MgIn2S4(210) (space group #227) was studied in r2SCAN, where its surface energy equals 0.6 J/m².

Within r2SCAN+rVV10, the (11-21) surface of Zr6CuBi2 (space group P-62m) is found to have a surface energy of 1.7 J/m².

Within r2SCAN, Ir(110) is found to have a surface energy of 3.1 J/m².

Within r2SCAN, ScZr4Te8(01-15) (space group #166) is found to have a surface energy of 0.4 J/m².

The (151) surface of Sc2Cu3Al5 (space group Cmc21) was studied in r2SCAN, where its surface energy equals 1.6 J/m².

CdSnP2 chalcopyrite(100) was studied in r2SCAN, where its surface energy equals 0.7 J/m².

Within r2SCAN, CaAu2Zn3(21-30) (space group #191) is found to have a surface energy of 1.0 J/m².

Within r2SCAN, Sc6Zr2O(10-11) (space group #164) is found to have a surface energy of 1.5 J/m².

Mg6SiO8(311) (space group #225) was studied in r2SCAN (remark: may be polar), where its surface energy equals 2.2 J/m².

Within r2SCAN, Zr3TaFe8(01-12) (space group #160) is found to have a surface energy of 2.5 J/m².

Within r2SCAN+rVV10, Be3N2(111) (space group #206) is found to have a surface energy of 1.6 J/m².

BeGa2O4(201) (space group #62) was studied in r2SCAN+U, where its surface energy equals 1.6 J/m².

The (20-1) surface of Ni3Sn4 (space group C2/m) (no spin) was studied in r2SCAN, where its surface energy equals 1.0 J/m².

ordered AgInTe1.5S0.5(20-1) (space group #5) was studied in r2SCAN+rVV10, where its surface energy equals 0.4 J/m².

Within r2SCAN, the (110) surface of MgFeGaO4 (space group P4122) (remark: may be polar) is found to have a surface energy of 1.7 J/m².

Within r2SCAN+U, Fe2GeO5(1-10) (space group #2) is found to have a surface energy of 1.1 J/m².